DFT results

Calculations on Mn2Ru4SiGe (space group P4/mmm, #123) with HSE06 hybrid DFT yield a softest optical mode frequency at q = 0 (negative if unstable) of 138.2 cm-1. With PET-OMat-S (machine-learned potential), we obtain for V2FeIr3 (space group Cmmm) a softest optical mode frequency at q = 0 (negative if unstable) of 69.36 cm-1. With MACE-MPA-0 (machine-learned potential), we obtain for Hf3Co2NiSi3 (space group P3m1, #156) a softest optical mode frequency at q = 0 (negative if unstable) of 62.95 cm-1. With DFT (PBEsol), we obtain for Pd2CuGa (space group P4/mmm) (-0.8% biaxial strain in the (001) plane) a softest optical mode frequency at q = 0 (negative if unstable) of 121.1 cm-1. Calculations on Fe2IrB3 (space group R32, #155) with HSE06 hybrid DFT yield a softest optical mode frequency at q = 0 (negative if unstable) of 252.2 cm-1. With PET-OMat-S (machine-learned potential), we obtain for Hf10Al6N (space group P-31m) a softest optical mode frequency at q = 0 (negative if unstable) of -52.48 cm-1. With optPBE-vdW, we obtain for Al4P2AsSb (space group P3m1, #156) a softest optical mode frequency at q = 0 (negative if unstable) of 49.73 cm-1. With PET-OMat-S (machine-learned potential), we obtain for Mn2Au3Al (space group P4mm, #99) a softest optical mode frequency at q = 0 (negative if unstable) of 55.35 cm-1.